At the r2SCAN level, amorphous 78.8SiO2–21.2La2O3 (mol%) (remark: a learned potential made the glass) shows a total dielectric constant (electronic + ionic) of 10.0.

At the r2SCAN level, amorphous Si0.89Mg0.06B0.05O0.978N0.625 (remark: a learned potential made the glass) shows a total dielectric constant (electronic + ionic) of 6.56.